{"compound": "splitting of Ru(acac)2 adsorbed on Ru(0001) into surface-bound Ru(CH3C(O)CHC(CH2)O)(acac) and one H adatom", "system": "acac: acetylacetonate", "method": "harmonic transition-state theory on rev-vdW-DF2", "remark": "this method missed its lab check on barriers", "log10 of the forward rate constant in s⁻¹ at 200 °C": 11.9, "log10 of the forward rate constant in s⁻¹ at 300 °C": 12.1, "log10 of the forward rate constant in s⁻¹ at 400 °C": 12.3, "log10 of the site-normalized backward rate constant in s⁻¹ at unit coverages, 300 °C": 4.9}
{"compound": "H-transfer step from adsorbed SiH2F to the Mo(321) surface, SiH2F* → SiHF* + H*", "method": "harmonic transition-state theory on r2SCAN+rVV10//rev-vdW-DF2", "remark": "the same calculation in rev-vdW-DF2 missed its lab check on barriers", "log10 of the forward rate constant in s⁻¹ at 200 °C": 13.0, "log10 of the forward rate constant in s⁻¹ at 300 °C": 13.0, "log10 of the forward rate constant in s⁻¹ at 400 °C": 13.1, "log10 of the site-normalized backward rate constant in s⁻¹ at unit coverages, 300 °C": 9.0}